formula & case & method & remark & substrate workfunction (WF) before SAM deposition [eV] \\
\hline
(111) face of bare aluminum & ordered monolayer of the thiol C4H10S (R-SH → RS* + ½ H2, R = butyl), 1-molecule cell, 3.63 molecules/nm² & r2SCAN+rVV10 on rev-vdW-DF2 geometries & not checked against measurements & 4.17 \\
clean RuAl(110) & ordered monolayer of the amine C10H6F17N (R-NH2 → RNH2*, R = 1H,1H,2H,2H-perfluorodecyl), 2-molecule cell, 2.28 molecules/nm² & optB88-vdW on rev-vdW-DF2 geometries & not checked against measurements; r2SCAN+rVV10's magnetism here may be an artefact; noisy by about 0.05 eV & 4.93 \\
bare Ir(111) & ordered monolayer of the thiol C10H5F17S (R-SH → RS* + ½ H2, R = 1H,1H,2H,2H-perfluorodecyl), 3.14 molecules per nm², 2 per cell & rev-vdW-DF2 & not checked against measurements & 5.79 \\
uncoated θ-TaN(0001) whose outermost layer is Ta & ordered monolayer of the phosphonic acid C6H7O3P (R-PO(OH)2 → RPO3H* + ½ H2, R = phenyl), 2-molecule cell, 4.48 molecules/nm² & r2SCAN+rVV10 on rev-vdW-DF2 geometries & not checked against measurements & 5.24 \\
(111) face of bare rhodium & ordered monolayer of the carboxylic acid C7H6O2 (R-COOH → RCOO* + ½ H2, R = phenyl), 1-molecule cell, 3.22 molecules/nm² & optB88-vdW on rev-vdW-DF2 geometries & not checked against measurements; noisy by about 0.05 eV & 5.47 \\
bare Pd(111) & ordered monolayer of the phosphonic acid C18H39O3P (R-PO(OH)2 → RPO3H* + ½ H2, R = octadecyl), 4.36 molecules per nm², 2 per cell & r2SCAN+rVV10 on rev-vdW-DF2 geometries & not checked against measurements; r2SCAN+rVV10's magnetism here may be an artefact & 5.34 \\
(111) face of bare platinum & ordered monolayer of the sulfonic acid C12H26O3S (R-SO3H → RSO3* + ½ H2, R = dodecyl), 1-molecule cell, 5 molecules/nm² & rev-vdW-DF2 & not checked against measurements & 5.98 \\
clean NiAl(110) & ordered monolayer of the phosphonic acid C18H39O3P (R-PO(OH)2 → RPO3* + H2, R = octadecyl), 2-molecule cell, 3.46 molecules/nm² & rev-vdW-DF2 & not checked against measurements & 4.93 \\